Simulation summary

Within CCSD(T)//ωB97X-D3(BJ), the electron-attachment-induced fragmentation of vapor-phase WHF$_4$ into WF$_4$⁻ and neutral H (remark: not checked against measurements) is found to have a thermodynamic energy threshold E$_{thr}$ at 0 K of 0.21 eV.

Within PBEsol ΔSCF on r2SCAN+rVV10 geometries, a Cl atom (in Cl3Hf; bonded to Hf, and to Zr of the surface) of the adsorbed product of the step O-H* + HfCl4 → O-HfCl3* + HCl on surface-hydroxylated m-ZrO$_2$($\bar{1}$11) (4.5 OH_br/nm²) (coverage = 0.75/nm2) (remark: not checked against measurements; the product may have lower forms) is found to have a chemical shift ΔE$_b$ of the chlorine 2p3/2 binding energy relative to chlorine bonded to hafnium in HfCl$_4$ vapour of -3.13 eV.

a short-circuited Cu(110)/wurtzite AlN(0001)/Cu(110) capacitor (single-domain slab with 8 cation planes, fcc copper strained to fit it, atomically abrupt interfaces, plane 1 at the tail end of the polarization vector) was studied in r2SCAN+rVV10 (remark: not checked against measurements), where its out-of-plane polar off-centering of cations relative to anions in cation plane 7 equals 0.57 Å and its out-of-plane polar off-centering of cations relative to anions in cation plane 8 equals 0.61 Å.

Within LAK on r2SCAN geometries, an O atom (bonded to 1 Ga and 2 Zn; to 1 Ga and 3 Zn without the defect; 1.42 Å from the defect) at an O vacancy (charge +2; the missing O was bonded to 1 Ga and 3 Zn; nearest metals Ga at 2.1 Å, Zn at 2.4 Å, Zn at 2.4 Å, Zn at 2.6 Å and Zn at 2.9 Å) in amorphous phase of In-Ga-Zn-O with 1:3:6 cation stoichiometry (remark: such values missed their lab check; a learned potential made the glass; includes a lasting rearrangement of the glass) is found to have a ¹⁷O quadrupole coupling C_Q (eQV_zz/h) of 4.17 MHz.